Simulation summary

[PBEsol on r²SCAN+rVV10 geometries] substrate-free HfO2 film 6 cation layers thick, cut parallel to the (010) plane of the monoclinic P21/c crystal, biaxial strain ε = -1.5%, bare surfaces (remark: not checked against measurements): surface formation energy (mean of both faces, relative to the equally strained crystal) = 1.46 J m-2, excess energy over the strain-free bulk monoclinic polymorph (P21/c) = 401.8 meV per cation, excess energy of the equally strained parent bulk over the zero-strain bulk monoclinic polymorph (P21/c) = 14.4 meV per cation, size of the vacuum-level shift from one face to the other = 0.00 eV